Formula & Symmetry & Method & Result \\
\hline
Zr₂N₂Po & P4₂/nmc & r2SCANh & volume 20 Å³ per atom \\
Ti₂AgLaO₆(101̄4) surface & R32 & r2SCAN & surface energy 1.0 J/m² \\
Ti₁₅Hf₈PdO₄₈ & Cm & r2SCAN & formation energy -3.3 eV per atom \\
Al₂Mg₂S₅ & P3̄m1 & r2SCAN+rVV10 & magnetic moment 0.0 μB per atom \\